Simulation summary

| crystal | theory | shortest bond from adsorbate C to surface Mo [Å] | longest C-C bond length within the adsorbate [Å] |
|---|---|---|---|
| CCCC adsorbed on the Mo (110) facet | rev-vdW-DF2 | 2.05 | 1.41 |